Computed values

hexagonal Y3Pd2In3 [P-62m], ε_biax = -2.4% in the (0001) plane, all other strains zero
functional: rMS-RPBEl
theoretical energy gap: 0.00 eV

monoclinic Sc6SiTe4S [C2/m]
functional: HSE06
theoretical energy gap: 0.00 eV

monoclinic In3Al3S2Te4 [Cm]
functional: r2SCAN
theoretical energy gap: 1.57 eV

La2TiZnAs2O2 [P-4m2], -0.75% uniaxial strain along [100]
functional: HSE06
theoretical energy gap: 0.00 eV

Ba3MoO6 [C2/m], +4.5% shear strain between [100] and [010]
functional: SCAN0
theoretical energy gap: 4.40 eV

trigonal InGa3AsSb3 [P3m1], at the lattice parameters of InGa3PSb3
functional: HSE06
theoretical energy gap: 0.00 eV

CdAg2C2O6 [P-3]
functional: DD-r2SCANH
theoretical energy gap: 4.62 eV

Li2BaAsP [I4mm]
functional: SCAN
theoretical energy gap: 0.51 eV

cubic CsNa2As [Fm-3m]
functional: r2SCAN0
theoretical energy gap: 2.32 eV

monoclinic RbLiCuAs [P21/m], (001)-plane biaxial strain: +1%
functional: GLLB-SC
theoretical energy gap: 1.84 eV

rhombohedral KNa2P [R3m]
functional: PBE0
theoretical energy gap: 1.16 eV

triclinic HfTiV2Se2Te6 [P1], at the lattice parameters of HfTiZr2Se2Te6
functional: HSE06+D3(BJ)
theoretical energy gap: 0.00 eV